[vdW-DF2] ZnMoO4 [C2/c, monoclinic], freestanding sheet, number of layers: 1: valence band maximum below the vacuum level = 8.11 eV
[HSEsol] ordered Cd0.75Hg0.25S0.75Se0.25 [Cm, monoclinic], (010) slab, 10.4 Å thin film: valence band maximum below the vacuum level = 6.41 eV
[r²SCAN] Y2Cu2GeSn [P3m1], (11-20) surface, 4.4 Å film: valence band maximum below the vacuum level = 3.49 eV
[HSE06+D3] ZrS2IBr [P-1, triclinic], freestanding sheet, 2-layer: valence band maximum below the vacuum level = 6.68 eV